Task: estimate the HSE06 result for a complex of a substitutional Mg impurity at the Si site and a substitutional F impurity at the O site in α-quartz silica [P3_221] (net spin 1 μB at charge 0 and 0 μB at charge -1).
Answer: offset ΔQ of the potential energy curve minima for charge states 0 and -1 4.33 amu^½ Å and largest atom displacement on changing charge state, 0/-1 0.44 angstrom

Q: What does HISS give for Sc on Ga's site next to interstitial N in wurtzite GaN [P63mc] (net spin 2 μB at charge +1 and 1 μB at charge 0)?
A: The offset ΔQ of the potential energy curve minima for charge states +1 and 0 is 2.89 amu^½ Å and the largest atom displacement on changing charge state, +1/0 is 0.29 angstrom.